{"compound": "hexagonal Y2O2S", "space_group": "P-3m1", "method": "HSE06 hybrid DFT", "calculated least direct gap [eV]": 4.45}
{"compound": "KCd4P3", "space_group": "R-3m", "method": "r2SCAN meta-GGA", "hole mass in the heaviest direction [mₑ]": 1.89, "holes' distance to the next band at their edge [eV]": 0.00, "electrons' least distance to the next band, among the states near their edge [eV]": 0.75, "holes' least distance to the next band, among the states near their edge [eV]": 0.00, "complexity factor of the electrons": 1.1}
{"compound": "Cs2TlAlH6", "space_group": "Fm-3m", "method": "r2SCAN meta-GGA", "electron effective mass [m_e]": 0.55}
{"compound": "Ba2YAuPb2", "space_group": "P-4m2", "method": "DFT (PBE)", "formation energy [eV/atom]": -0.59}
{"compound": "SrPdH2", "space_group": "P4/mbm", "method": "r2SCAN meta-GGA", "resistivity at 300 K [μΩ cm]": 26.6}
{"compound": "ilmenite-type CoMnO3", "method": "r²SCAN+U", "density [g/cm³]": 5.55, "energy above competing phases [meV/atom]": -26}
{"compound": "elpasolite Cs2KScCl6", "space_group": "Fm-3m", "method": "G0W0 from r²SCAN, before the exciton", "calculated band gap by G0W0, before the exciton [eV]": 7.69}
{"compound": "PtCuBe2", "space_group": "Fm-3m", "system": "pair: Cu Pt", "method": "a learned potential", "cost of the cheapest exchange of two atoms by a learned potential, in cells that it relaxed and DFT didn't [eV]": 0.50, "height of the lowest other order in the smallest cells, or in any if it lies clearly below the crystal, by a learned potential, in cells that it relaxed and DFT didn't [meV per atom]": 14}